Simulation summary

| crystal | symmetry | functional | shear modulus [GPa] | Young's modulus [GPa] | experimental value |
|---|---|---|---|---|---|
| CdIn3AsSe4 | P3m1 | r²SCAN+rVV10 | 16 | 42 | - |
| hexagonal CdSe | - | r²SCAN+rVV10 | 14 | 39 | shear modulus 15.3 GPa, Young's modulus 50 GPa |
| ThRu4As10P2 | C2/m | r2SCAN meta-GGA | 101 | 245 | - |
| Co2TaAl | Fm-3m | r2SCAN meta-GGA | 121 | 305 | - |
| trigonal CoBO3 | No. 163 | r2SCAN meta-GGA | 161 | 394 | - |
| monoclinic Li2CrO3 | No. 15 | r²SCAN+U | 104 | 249 | - |
| rock-salt ScSe | Fm-3m | r2SCAN meta-GGA | 45 | 116 | - |
| orthorhombic ordered Ga0.2Al0.8Sb | No. 44 | r²SCAN+rVV10 | 33 | 82 | - |